Simulation summary

We ran PET-OMat-S (machine-learned potential) on Fe3CoNi2 (space group C2/m) (+2% strain applied along the [001] axis) and found that its strain energy is 2.529 meV/atom and its stress along the uniaxial loading direction (positive for tension) is 3.371 GPa.